{"compound": "Ir4FeRu (110) surface", "space_group": "Pmmm", "system": "film thickness 6.5 Å", "method": "GGA-PBEsol", "net magnetic moment μ [μ_B/atom]": 0.40}
{"compound": "ζ′-SnAu5", "system": "Fe substituting for Sn, substitution level 1/4", "method": "HSE12", "remark": "doubtful", "density of states N(E) averaged over approximately EF ± 0.4 eV [states/eV per atom]": 0.250, "net magnetic moment of the simulation cell (spin only) [μ_B]": 3.853}
{"compound": "LaPtPd4", "space_group": "Cmmm", "method": "MACE-MPA-0 (machine-learned potential)", "compression modulus [GPa]": 126}
{"compound": "hexagonal WC", "system": "Ru substituting for W, substitution level 1/18", "method": "vdW-DF-cx", "remark": "doubtful: it includes the strain energy of another functional's geometry", "energy of substitution [eV]": 1.24}